{"formula": "NaGeP", "sg": "R3m", "xc": "r²SCAN", "calculated band-gap energy [eV]": 0.75}